splitting of chemisorbed CH3N(CH3)CH2CHNCH2 into adsorbed CH3N(CH3)CH2CHNCH and a hydrogen adatom on Al-terminated NiAl(100) by rev-vdW-DF2 → C-H distance in the transition state (breaking bond) 1.65 Å, magnitude of the transition state's imaginary frequency (rigid slab) 699 cm-1, net Bader charge on the adsorbate in the transition state -2.40 e, zero-point correction to the forward barrier -0.13 eV
CHCHCHC(ads) → CCHCHC(ads) + H(ads) on the Ir(100) surface by rev-vdW-DF2 → C-H distance in the transition state (breaking bond) 1.42 Å, magnitude of the transition state's imaginary frequency (rigid slab) 667 cm-1, net Bader charge on the adsorbate in the transition state -0.62 e, zero-point correction to the forward barrier -0.13 eV